Calculated properties

When KFe4GaO8 (P3) is calculated with r²SCAN, the largest atomic moment is 3.90 μB, the magnetisation is 0.00 T and the lead of parallel spins over the best other order is -367 meV per magnetic atom.

When Cs6Cr5S8 (Cm) is calculated with r²SCAN, the largest atomic moment is 3.19 μB, the magnetisation is 0.00 T and the lead of parallel spins over the best other order is -307 meV per magnetic atom.

When KFe3TiO7 (potassium iron titanium oxide) (P312) is calculated with r²SCAN+U, the largest atomic moment is 3.96 μB and the lead of parallel spins over the best other order is -238.6 meV per magnetic atom.

When Ni8O9 (nickel oxide) (C2/m) is calculated with r²SCAN+U (remark: the magnetic order is undecided), the largest atomic moment is 1.69 μB, the magnetisation is 0.15 T, the size of the spin polarisation at Fermi level is 25 % and the lead of parallel spins over the best other order is -35.2 meV per magnetic atom.

We ran r²SCAN on Fe3ThN4 (iron thorium nitride) (I-42m) (remark: the magnetic order is undecided) and found that its largest atomic moment is 3.31 μB, its magnetisation is 0.08 T and its size of the spin polarisation at Fermi level is 49 %.

When Fe3Mo(SO4)6 (R3) is calculated with r²SCAN, the largest atomic moment is 3.96 μB, the magnetisation is 0.31 T and the lead of parallel spins over the best other order is -62 meV per magnetic atom.

When MnVO4 (I41md) is calculated with r²SCAN+U, the largest atomic moment is 2.73 μB, the magnetisation is 0.81 T and the lead of parallel spins over the best other order is 20.7 meV per magnetic atom.

When CoSO4 (β, Pnma) is measured, the ordered moment is 3.2 μB (powder, for Co, non-collinear antiferromagnetic state, low temperature, neutron diffraction). We ran r²SCAN+U on CoSO4 (cobaltous sulfate) (I-4) and found that its largest atomic moment is 2.54 μB, its magnetisation is 0.00 T and its lead of parallel spins over the best other order is -1 meV per magnetic atom.

When Fe2VF6 (iron vanadium fluoride) (P42/mnm) is calculated with r²SCAN+rVV10, the largest atomic moment is 3.39 μB, the magnetisation is 0.00 T and the lead of parallel spins over the best other order is -45 meV per magnetic atom.

When intermetallic EuHg3 (P63/mmc) is calculated with r²SCAN, the largest atomic moment is 6.90 μB, the magnetisation is 0.79 T, the size of the spin polarisation at Fermi level is 30 % and the lead of parallel spins over the best other order is 0.0 meV per magnetic atom.

When delafossite silver iron oxide (R-3m) is calculated with r²SCAN+U+rVV10, the largest atomic moment is 3.99 μB and the magnetisation is 0.00 T.

We ran r²SCAN+U on MnReCl6 (C2) and found that its largest atomic moment is 4.48 μB, its magnetisation is 0.00 T and its lead of parallel spins over the best other order is -11 meV per magnetic atom.

When FeAl2CrO6 (iron aluminum chromium oxide) (Pc) is calculated with r²SCAN+U, the largest atomic moment is 3.91 μB, the magnetisation is 0.00 T and the lead of parallel spins over the best other order is -68 meV per magnetic atom.

We ran r²SCAN on intermetallic La11Co5Zn3 (Cm) and found that its largest atomic moment is 1.02 μB, its magnetisation is 0.02 T and its size of the spin polarisation at Fermi level is 3 %.

In experiments on LiFeO2 (tetragonal, I41/amd), the ordered moment is 4.5 μB (for Fe, 77 K). We ran r²SCAN+U on orthorhombic lithium iron dioxide (Pmmn) and found that its largest atomic moment is 3.90 μB, its magnetisation is 0.00 T and its lead of parallel spins over the best other order is -97 meV per magnetic atom.

When Cd2Mn3O8 (cadmium manganese oxide) (C2/m) is calculated with r²SCAN+U (remark: the magnetic order is undecided), the largest atomic moment is 2.67 μB, the magnetisation is 0.72 T and the lead of parallel spins over the best other order is 0.0 meV per magnetic atom.